Task: estimate the r2SCAN result for Mg3ZnO4 [Pm-3m] (temperature: 300).
Answer: c-axis lattice thermal conductivity at 300 K from the Boltzmann transport equation with r2SCAN 22.88 W/(m K)

Q: What does r2SCAN+rVV10 give for Pb7Bi4Te11Se2 [P-1] (temperature: 300)?
A: The c-axis lattice thermal conductivity at 300 K from the Boltzmann transport equation with r2SCAN is 0.60 W/(m K).

Task: estimate the r2SCAN result for lithium borocarbide [No. 194] (temperature: 300).
Answer: c-axis lattice thermal conductivity at 300 K from the Boltzmann transport equation with r2SCAN 27.02 W/(m K) and relative increase in r²SCAN κ_lat at T = 300 K on removing phonon-isotope scattering 13.6 %

Task: estimate the r2SCAN result for Bi2SnMg4Ca [No. 166] (temperature: 300).
Answer: c-axis lattice thermal conductivity at 300 K from the Boltzmann transport equation with r2SCAN 4.04 W/(m K)

Q: What does r2SCAN+rVV10 give for MgZn2As2 [I41/acd] (temperature: 300)?
A: The c-axis lattice thermal conductivity at 300 K from the Boltzmann transport equation with r2SCAN is 1.52 W/(m K).

Q: What does r2SCAN+rVV10 give for SnMgCs2Te4 [No. 121] (temperature: 300)?
A: The c-axis lattice thermal conductivity at 300 K from the Boltzmann transport equation with r2SCAN is 1.53 W/(m K).

Task: estimate the r2SCAN result for NaLa2Ga3GeAs4O2 [P21/m] (temperature: 300).
Answer: c-axis lattice thermal conductivity at 300 K from the Boltzmann transport equation with r2SCAN 1.33 W/(m K)

Q: What does r2SCAN+rVV10 give for InNd4K3Te8 [No. 166] (temperature: 300)?
A: The c-axis lattice thermal conductivity at 300 K from the Boltzmann transport equation with r2SCAN is 1.01 W/(m K).

Q: What does r2SCAN+rVV10 give for ordered CuMgHg1.5Cd0.5GaTe5 [No. 5] (temperature: 300)?
A: The c-axis lattice thermal conductivity at 300 K from the Boltzmann transport equation with r2SCAN is 0.87 W/(m K).

Task: estimate the r2SCAN result for BiSnAl3KSb3 [No. 156] (temperature: 300).
Answer: c-axis lattice thermal conductivity at 300 K from the Boltzmann transport equation with r2SCAN 1.08 W/(m K)

Q: What does r2SCAN+rVV10 give for PdCs2C2 [No. 164] (temperature: 300)?
A: The c-axis lattice thermal conductivity at 300 K from the Boltzmann transport equation with r2SCAN is 12.58 W/(m K).

Task: estimate the r2SCAN+rVV10 result for ordered Mg0.125Cd0.875Te2 [No. 148] (temperature: 300).
Answer: c-axis lattice thermal conductivity at 300 K from the Boltzmann transport equation with r2SCAN 0.74 W/(m K)